[r²SCAN+rVV10] monoclinic AgBiAuSe₃ [P2₁/m]: electric field gradient V_zz at Ag = -4.36 ×10²¹ V/m², asymmetry parameter η of the Bi EFG tensor = 0.06
[r²SCAN] tetragonal Cr₃NiIr₄ [I4/mmm]: electric field gradient V_zz at Ir = 9.11 ×10²¹ V/m², asymmetry parameter η of the Ir EFG tensor = 0.03
[r²SCAN] orthorhombic Ti₂PtCu₃ [Fddd]: electric field gradient V_zz at Pt = 12.7 ×10²¹ V/m², asymmetry parameter η of the Pt EFG tensor = 0.81
[r²SCAN+rVV10] triclinic C₁₅H₁₀Cl₃HgN₃O [P1̄]: electric field gradient V_zz at Hg = -48.5 ×10²¹ V/m², asymmetry parameter η of the Hg EFG tensor = 0.66, Hg quadrupolar coupling magnitude = 454 MHz, max. NQR freq. (Hg) = 243 MHz, asymmetry parameter η of the O EFG tensor = 0.17
[r²SCAN] Mg3Pt4Ga [I4/mmm]: electric field gradient V_zz at Pt = 18.4 ×10²¹ V/m², asymmetry parameter η of the Pt EFG tensor = 0.17
[r²SCAN] Ir2AgB2 [I4/mmm]: electric field gradient V_zz at Ir = 12.6 ×10²¹ V/m², asymmetry parameter η of the Ir EFG tensor = 0.00, Ir quadrupolar coupling magnitude = 248 MHz, max. NQR freq. (Ir) = 124 MHz
[r²SCAN] monoclinic Pd₈Pt₂In [C2/m]: electric field gradient V_zz at Pt = -5.10 ×10²¹ V/m², asymmetry parameter η of the Pt EFG tensor = 0.07
[r²SCAN] Ir2InGa [P4/mmm]: electric field gradient V_zz at Ir = 8.88 ×10²¹ V/m², asymmetry parameter η of the Ir EFG tensor = 0.00, Ir quadrupolar coupling magnitude = 175 MHz, max. NQR freq. (Ir) = 87.6 MHz
[r²SCAN] LaPtCuIn5 [Imm2]: electric field gradient V_zz at Pt = 2.60 ×10²¹ V/m², asymmetry parameter η of the Pt EFG tensor = 0.82
[r²SCAN] Nb14IrPd [Cmmm]: electric field gradient V_zz at Ir = 24.8 ×10²¹ V/m², asymmetry parameter η of the Ir EFG tensor = 0.27, Ir quadrupolar coupling magnitude = 489 MHz, max. NQR freq. (Ir) = 247 MHz
[r²SCAN] tetragonal MgZr₂Ir₂ [P4/mbm]: electric field gradient V_zz at Ir = 10.0 ×10²¹ V/m², asymmetry parameter η of the Ir EFG tensor = 0.08, Ir quadrupolar coupling magnitude = 197 MHz, max. NQR freq. (Ir) = 98.7 MHz
[r²SCAN+rVV10] FrAuUTe3 [Cmcm]: electric field gradient V_zz at Au = -4.89 ×10²¹ V/m², asymmetry parameter η of the Au EFG tensor = 0.19, Au quadrupolar coupling magnitude = 64.6 MHz, max. NQR freq. (Au) = 32.5 MHz